compound  case  method  remark  result
2H-MoTe2 (P63/mmc) with Ta on 3.12% of the Mo sites (4.1×10²⁰ cm⁻³)  bulk layered crystal, periodic array of neutral dopants, at the undoped r2SCAN+rVV10 lattice, no spin-orbit coupling  TASK on r2SCAN+rVV10 geometries  not checked against measurements  change in VBM energy due to doping, with the host atom cores as reference 0.044 eV; spectral weight retained by the valence band edge 94 %; Ta character of the VBM 2.8 %; conduction-band shift ΔEc relative to the undoped crystal, aligned at the host cores 0.019 eV; unfolded spectral weight of the conduction band minimum 98 %; percentage contribution of tantalum to the conduction band minimum (CBM) 0.6 %
InAs (F-43m) with 6.25% of the As atoms replaced by Ge (1.1×10²¹ cm⁻³)  periodic array of neutral dopants, at the undoped r2SCAN+rVV10 lattice, no spin-orbit coupling  TASK on r2SCAN geometries  not checked against measurements  change in VBM energy due to doping, with the host atom cores as reference 0.205 eV; spectral weight retained by the valence band edge 92 %; Ge character of the VBM 10 %; conduction-band shift ΔEc relative to the undoped crystal, aligned at the host cores 0.154 eV; unfolded spectral weight of the conduction band minimum 98 %; percentage contribution of germanium to the conduction band minimum (CBM) 3.3 %
InP (F-43m) with Si on 1.56% of the In sites (3.1×10²⁰ cm⁻³)  periodic array of neutral dopants, at the undoped r2SCAN+rVV10 lattice, no spin-orbit coupling  LAK on r2SCAN geometries  not checked against measurements  change in VBM energy due to doping, with the host atom cores as reference -0.024 eV; spectral weight retained by the valence band edge 97 %; Si character of the VBM 0.1 %; conduction-band shift ΔEc relative to the undoped crystal, aligned at the host cores -0.093 eV; unfolded spectral weight of the conduction band minimum 90 %; percentage contribution of silicon to the conduction band minimum (CBM) 2.5 %
arsenic-doped 2H-MoS2 (P63/mmc) at a doping concentration of 2.3×10²¹ cm⁻³ (6.25% of S sites)  bulk layered crystal, periodic array of neutral dopants, at the undoped r2SCAN+rVV10 lattice, no spin-orbit coupling  LAK on r2SCAN+rVV10 geometries  not checked against measurements  change in VBM energy due to doping, with the host atom cores as reference 0.238 eV; spectral weight retained by the valence band edge 90 %; As character of the VBM 7.1 %; conduction-band shift ΔEc relative to the undoped crystal, aligned at the host cores 0.043 eV; unfolded spectral weight of the conduction band minimum 92 %; percentage contribution of arsenic to the conduction band minimum (CBM) 0.6 %
Ge:Al (Fd-3m, [Al] = 2.0×10²⁰ cm⁻³, 0.463% of Ge sites)  periodic array of neutral dopants, at the undoped r2SCAN lattice, no spin-orbit coupling, conduction band edge taken at L  TASK on r2SCAN geometries  not checked against measurements  change in VBM energy due to doping, with the host atom cores as reference 0.028 eV; spectral weight retained by the valence band edge 99 %; Al character of the VBM 0.4 %; conduction-band shift ΔEc relative to the undoped crystal, aligned at the host cores 0.023 eV; unfolded spectral weight of the conduction band minimum 99 %; percentage contribution of aluminum to the conduction band minimum (CBM) 0.2 %
1.0×10²¹ cm⁻³ Bi-doped SiC (polytype 4H, P63mc, Si-site dopant fraction 2.08%)  periodic array of neutral dopants, site beside 4 C (quasi-cubic), at the undoped r2SCAN lattice, site symmetry 3m, no spin-orbit coupling  LAK on r2SCAN geometries  not checked against measurements; another form is close in energy, and other methods may prefer it  change in VBM energy due to doping, with the host atom cores as reference -0.014 eV; spectral weight retained by the valence band edge 96 %; Bi character of the VBM 1.0 %; minority-minus-majority spin splitting of the valence band maximum (VBM) 0.016 eV; conduction-band shift ΔEc relative to the undoped crystal, aligned at the host cores -0.100 eV; unfolded spectral weight of the conduction band minimum 94 %
hexagonal 2H-MoSe2 (P63/mmc) with Mo sites 2% occupied by V (3.2×10²⁰ dopants/cm³)  bulk layered crystal, periodic array of neutral dopants, at the undoped r2SCAN+rVV10 lattice, no spin-orbit coupling  r2SCAN on r2SCAN+rVV10 geometries  not checked against measurements  change in VBM energy due to doping, with the host atom cores as reference 0.046 eV; spectral weight retained by the valence band edge 96 %; V character of the VBM 4.3 %; conduction-band shift ΔEc relative to the undoped crystal, aligned at the host cores 0.020 eV; unfolded spectral weight of the conduction band minimum 99 %; percentage contribution of vanadium to the conduction band minimum (CBM) 0.7 %
antimony-doped SnO2 (P42/mnm) with [Sb_Sn] = 8.6×10²⁰ cm⁻³ (3.12% of that sublattice)  periodic array of neutral dopants, at the undoped r2SCAN lattice, no spin-orbit coupling  r2SCAN meta-GGA  not checked against measurements  change in VBM energy due to doping, with the host atom cores as reference -0.034 eV; spectral weight retained by the valence band edge 98 %; Sb character of the VBM 0.0 %; conduction-band shift ΔEc relative to the undoped crystal, aligned at the host cores -0.141 eV; unfolded spectral weight of the conduction band minimum 98 %; percentage contribution of antimony to the conduction band minimum (CBM) 4.2 %
Mg-substituted GaN (P63mc, Ga-site dopant fraction 2.08%, dopant density 9.2×10²⁰ cm⁻³)  periodic array of neutral dopants, at the undoped r2SCAN lattice, no spin-orbit coupling  TASK on r2SCAN geometries  not checked against measurements  change in VBM energy due to doping, with the host atom cores as reference 0.047 eV; spectral weight retained by the valence band edge 96 %; Mg character of the VBM 0.3 %; conduction-band shift ΔEc relative to the undoped crystal, aligned at the host cores 0.084 eV; unfolded spectral weight of the conduction band minimum 99 %; percentage contribution of magnesium to the conduction band minimum (CBM) 0.1 %
SiGe (F-43m) with 6.25% of the Si atoms replaced by Al (1.5×10²¹ cm⁻³)  ordered alloy, periodic array of neutral dopants, at the undoped r2SCAN lattice, no spin-orbit coupling  LAK on r2SCAN geometries  not checked against measurements  change in VBM energy due to doping, with the host atom cores as reference 0.182 eV; spectral weight retained by the valence band edge 95 %; Al character of the VBM 3.6 %; conduction-band shift ΔEc relative to the undoped crystal, aligned at the host cores 0.103 eV; unfolded spectral weight of the conduction band minimum 98 %; percentage contribution of aluminum to the conduction band minimum (CBM) 1.7 %
β-Ga2O3 (C2/m) with H on 1.67% of the O sites (9.5×10²⁰ cm⁻³)  periodic array of neutral dopants, site beside 3 Ga (1 of them tetrahedral), at the undoped r2SCAN lattice, site symmetry m, no spin-orbit coupling  r2SCAN meta-GGA  not checked against measurements; another form is close in energy, and other methods may prefer it  change in VBM energy due to doping, with the host atom cores as reference -0.028 eV; spectral weight retained by the valence band edge 93 %; H character of the VBM 0.1 %; conduction-band shift ΔEc relative to the undoped crystal, aligned at the host cores 0.100 eV; unfolded spectral weight of the conduction band minimum 95 %; percentage contribution of hydrogen to the conduction band minimum (CBM) 1.1 %
arsenic-doped 2H-WSe2 (P63/mmc) at a doping concentration of 2.0×10²¹ cm⁻³ (6.25% of Se sites)  bulk layered crystal, periodic array of neutral dopants, at the undoped r2SCAN+rVV10 lattice, no spin-orbit coupling  TASK on r2SCAN+rVV10 geometries  not checked against measurements  change in VBM energy due to doping, with the host atom cores as reference 0.240 eV; spectral weight retained by the valence band edge 88 %; As character of the VBM 8.1 %; conduction-band shift ΔEc relative to the undoped crystal, aligned at the host cores 0.061 eV; unfolded spectral weight of the conduction band minimum 95 %; percentage contribution of arsenic to the conduction band minimum (CBM) 0.5 %
SiGe (F-43m) with Ga replacing 3.12% of the Ge atoms (7.3×10²⁰ cm⁻³)  ordered alloy, periodic array of neutral dopants, at the undoped r2SCAN lattice, no spin-orbit coupling  HSE06 on r2SCAN geometries  not checked against measurements  change in VBM energy due to doping, with the host atom cores as reference 0.125 eV; spectral weight retained by the valence band edge 97 %; Ga character of the VBM 3.5 %; conduction-band shift ΔEc relative to the undoped crystal, aligned at the host cores 0.054 eV; unfolded spectral weight of the conduction band minimum 99 %; percentage contribution of gallium to the conduction band minimum (CBM) 1.0 %
InAs (F-43m) with Cd replacing 3.12% of the In atoms (5.6×10²⁰ cm⁻³)  periodic array of neutral dopants, at the undoped r2SCAN+rVV10 lattice, no spin-orbit coupling  r2SCAN meta-GGA  not checked against measurements  change in VBM energy due to doping, with the host atom cores as reference 0.067 eV; spectral weight retained by the valence band edge 98 %; Cd character of the VBM 1.9 %; conduction-band shift ΔEc relative to the undoped crystal, aligned at the host cores 0.068 eV; unfolded spectral weight of the conduction band minimum 99 %; percentage contribution of cadmium to the conduction band minimum (CBM) 1.1 %
InAs (F-43m) with 6.25% of the As atoms replaced by S (1.1×10²¹ cm⁻³)  periodic array of neutral dopants, at the undoped r2SCAN+rVV10 lattice, no spin-orbit coupling  LAK on r2SCAN geometries  not checked against measurements  change in VBM energy due to doping, with the host atom cores as reference -0.129 eV; spectral weight retained by the valence band edge 95 %; S character of the VBM 2.1 %; conduction-band shift ΔEc relative to the undoped crystal, aligned at the host cores -0.196 eV; unfolded spectral weight of the conduction band minimum 97 %; percentage contribution of sulfur to the conduction band minimum (CBM) 2.8 %
zinc-blende SiC (3C, F-43m) containing 4.5×10²⁰ Sn atoms/cm³ in place of 0.926% of the C atoms  periodic array of neutral dopants, at the undoped r2SCAN lattice, no spin-orbit coupling  TASK on r2SCAN geometries  not checked against measurements  change in VBM energy due to doping, with the host atom cores as reference -0.084 eV; spectral weight retained by the valence band edge 85 %; Sn character of the VBM 1.2 %; conduction-band shift ΔEc relative to the undoped crystal, aligned at the host cores -0.014 eV; unfolded spectral weight of the conduction band minimum 98 %; percentage contribution of tin to the conduction band minimum (CBM) 1.3 %